Computed values

A surface Al atom (bonded to 3 O, and to Cl of the adsorbate; 0.3 Å above the adsorbate-free surface's top heavy atom; one of 3 alike) beside intact adsorbed InCl3 on bare α-Al<sub>2</sub>O<sub>3</sub> (0001) substrate (0.73 nm⁻² coverage) was studied in r2SCAN+rVV10, where its minimum Al–O bond length equals 1.69 Å, its longest Al–O bond length equals 1.78 Å and its aluminum–chlorine bond distance to the adsorbate equals 2.30 Å.